Computed values

[r²SCAN+rVV10] α-cristobalite SiO2(101) with OSiMe3 and OH coverages of 2.4 and 2.4 nm⁻², surface C atom (bonded to 3 H, and to Cl of the adsorbate; 0.4 Å below the adsorbate-free surface's top heavy atom) beside reacted ClF3 (split into CH3Cl (with CH3 from the slab, with no bond to the surface), CH3F (with CH3 from the slab, with no bond to the surface) and 2 × F (on Si)), θ = 0.61 nm⁻² (remark: one of several forms of this termination; other products may be lower): bond length C-H = 1.09 Å, bond length C-Cl (to the adsorbate) = 1.79 Å
[r²SCAN+rVV10] bare Ru(0001), C atom (in C10H24N3W; bonded to 3 H and C; one of 6 alike) of reacted W(NtBu)2(NMe2)2 (split into C10H24N3W (on Ru) and C2H6N (on Ru)), coverage 0.63 per nm² (remark: other products may be lower): bond length C-H = 1.09 Å, bond length C-C = 1.54 Å, height above the adsorbate-free surface's top heavy atom = 4.6 Å
[r²SCAN+rVV10] (2×1)-reconstructed Si(100) surface with each dimer atom capped by one Cl, C atom (in CH2O2; bonded to H and 2 O, and to Si of the surface) of reacted HCOOH (inserted into a surface Si-Si bond), θ = 0.85 nm⁻² (remark: other products may be lower): bond length C-H = 1.10 Å, shortest bond length C-O = 1.40 Å, longest bond length C-O = 1.42 Å, bond length C-Si (to the surface) = 1.90 Å, height above the adsorbate-free surface's top heavy atom = -0.5 Å
[r²SCAN+rVV10] hydroxylated α-Al2O3(0001), with 15.3 bridging OH per nm², C atom (bonded to 3 H and C; one of 8 alike) of intact adsorbed Hf(OiPr)4, coverage 0.73 per nm²: bond length C-H = 1.09 Å, bond length C-C = 1.52 Å, height above the adsorbate-free surface's top heavy atom = 3.1 Å